Computed values

Q: What does TASK give for oxygen vacancy with incorporated nitrogen near the interface between amorphous La2O3 and the amorphous HfO2 beneath it (0.5 Å into the a-HfO2 from interface 1) (remark: one site in one model; a metastable level in HSE06; the same calculation in HSE06 missed its lab check)?
A: The thermodynamic transition level ε(0/-1) relative to the valence band maximum of amorphous La2O3 is 0.20 eV.